Computed values

Calculations on the reaction Hf(OtBu)4 → Hf(OtBu)3* + OtBu* (Hf(OtBu)4 = tetrakis(tert-butoxo)hafnium) on a-Al₂O₃ surface covered with fluorine at 7.2 atoms/nm² (2.22 nm² cell) with r²SCAN+rVV10 (remark: one patch of a glass that a learned potential made; the slab has a lower form) yield a d_Hf-O (new bond, product state) of 2.07 Å and a d_O-Al (new bond, product state) of 1.68 Å.